the reaction AlClI* → AlCl* + I* on Al/Cu-terminated θ-CuAl2(101) by optB88-vdW//rev-vdW-DF2 (remark: this method puts whole depositions too far uphill) -> reaction energy (each species adsorbed separately) -0.12 eV
O2Ru (P42/mnm), carbon hopping between interstitial positions by RPBE on rescaled r²SCAN geometries (remark: not checked against measurements; run without spin, though r2SCAN would give the crystal moments; one hop wasn't confirmed by a DFT saddle, so a barrier may be higher) -> migration barrier for diffusion in three dimensions (without zero-point energy) 1.07 eV, migration barrier for diffusion in three dimensions (with zero-point energy from r2SCAN) 1.04 eV
4H-SiC (P63mc), B on Si's site next to a vacancy of Si, in its lowest form at each charge by hybrid DFT (HSE06) (remark: the spin is unsure; the pair may not be bound; not checked against measurements) -> change in formation energy at a hydrostatic volume change of -1.5% (charge -3, Fermi level at the valence band top) -50 meV, change in formation energy at a hydrostatic volume change of +1.5% (charge -3, Fermi level at the valence band top) 32 meV, change in formation energy at -2% biaxial strain in the (001) plane (charge -3, Fermi level at the valence band top) -492 meV, change in formation energy at +2% biaxial strain in the (001) plane (charge -3, Fermi level at the valence band top) -259 meV, change in formation energy at -1% strain under uniaxial stress along [100] in the most favourable orientation (charge -3, Fermi level at the valence band top) -269 meV, change in formation energy at +1% strain under uniaxial stress along [100] in the most favourable orientation (charge -3, Fermi level at the valence band top) -125 meV
reaction Ni(tmeda)Cl2* → Ni(tmeda)Cl* + Cl* on Al/Ni-terminated NiAl(110) precovered with 21.9 Ni per nm², 1.64 nm² cell, tmeda: tetramethylethylenediamine by harmonic transition-state theory on rev-vdW-DF2 (remark: this method missed its lab check on clean surfaces' barriers; may be too fast, as any rise to the separated fragments isn't counted; further bonds break past the saddle) -> log10 of the reaction probability per collision from the gas (300 °C) 0.0
A-type La2O3, nitrogen incorporated on the oxygen sublattice adjacent to fluorine incorporated on the oxygen sublattice, Q = 0 e, one O site with CN = 6, d(O–La) = 2.73 Å, the other with CN = 4, d(O–La) = 2.37–2.45 Å by DFT (r2SCAN) (remark: such values missed their lab check, which had only other elements) -> initial-state La 3d binding-energy shift from the perfect crystal (mean over 2 atoms 2.1 Å from the defect's centre) -0.23 eV, initial-state La 3d binding-energy shift from the perfect crystal (one atom 2.9 Å from the defect's centre) 0.13 eV, initial-state La 3d binding-energy shift from the perfect crystal (one atom 3.5 Å from the defect's centre, the lower in value of 2 sorts there) -0.25 eV, initial-state La 3d binding-energy shift from the perfect crystal (one atom 3.5 Å from the defect's centre, the higher in value of 2 sorts there) 0.03 eV, initial-state La 3d binding-energy shift from the perfect crystal (one atom 3.7 Å from the defect's centre) -0.16 eV, initial-state La 3d binding-energy shift from the perfect crystal (mean over 2 atoms 4.0 Å from the defect's centre) 0.07 eV
amorphous In-Ga-Zn-O (In:Ga:Zn = 2:3:1), O atom (neighbours Zn at 1.96 Å (which has 4 O), In at 2.02 Å (4 O), In at 2.08 Å (5 O)), no defects, quench #7, broadening = 1 eV, energy calibrated to expt. ZnO peak by r²SCAN with half a core hole (remark: not checked against measurements; a learned potential made the glass) -> peak cross-section of the O K-edge absorption (1st of 5 peaks) 0.89 Mb, peak cross-section of the O K-edge absorption (2nd of 5 peaks) 0.85 Mb, peak cross-section of the O K-edge absorption (3rd of 5 peaks) 0.94 Mb, peak cross-section of the O K-edge absorption (4th of 5 peaks) 0.72 Mb, peak cross-section of the O K-edge absorption (5th of 5 peaks) 0.44 Mb
added W atom in a-Zr2Al2O7, q = +4, midgap Fermi level, mean over the most stable site in each supercell by r²SCAN+rVV10 on r²SCAN geometries (remark: not checked against measurements; a learned potential made the glass) -> solution energy (against bulk W) 1.71 eV, solution energy (against a free W atom) -6.65 eV
amorphous indium-zinc oxide (1:1 In:Zn), O atom (bonded to 3 In and 1 Zn; 2.92 Å from the defect) at an O vacancy with one H 4.6 Å away (charge -1; as H on metal; the missing O was bonded to 3 In and 1 Zn; the metals nearest to the vacant site are In at 1.7 Å, In at 2.3 Å, In at 2.5 Å, In at 2.5 Å and Zn at 3.5 Å) by HSE06 on r²SCAN geometries (remark: such values missed their lab check; a learned potential made the glass; it may ionize in a larger cell; metals trap two of the electrons, and in HSE06 such forms are almost never as stable as charge +1; the sign means little, as η is near 1) -> quadrupole coupling C_Q of ¹⁷O 2.66 MHz